Computed values

reduced-density amorphous InGaZnO4 (ρ = 4.75 g cm⁻³), In atom (bonded to 4 O; to 5 O without the defect; 2.28 Å from the defect) at an O vacancy (charge +2; the missing O was bonded to 2 In and 2 Zn; nearest metals Zn at 1.9 Å, Zn at 2.3 Å, In at 2.3 Å, In at 3.0 Å and Zn at 3.3 Å); r2SCAN (remark: not checked against measurements; a learned potential made the glass; the structure isn't a minimum in HSE06; includes a lasting rearrangement of the glass; without the cell's charged background, about 0.2 eV higher per unit of positive charge; with the core hole its sign may differ); initial-state ΔBE(In 1s) vs. the In mean in the defect-free film: 0.57 eV; initial-state chemical shift of the In 1s XPS binding energy from the same atom's defect-free value: 0.35 eV